compound & system & method & remark & result \\
\hline
Bi1 Ge1 Sb1 Te4 & 2D slab & PBEsol & doubtful & conduction band minimum below the vacuum level 4.78 eV \\
GeSb$_2$Se$_4$ & As dopant on a Se site (site 4 of 4) in a sheet, 1 out of 16 & rev-vdW-DF2 & - & lattice parameter along the a axis 3.967 angstrom; thickness t measured between outermost atomic centres 10.64 angstrom; doped-site bond distance d$_{avg}$, averaged over the 3 nearest neighbours 2.735 angstrom; per-atom area change ΔA/A$_0$ -1.046 % \\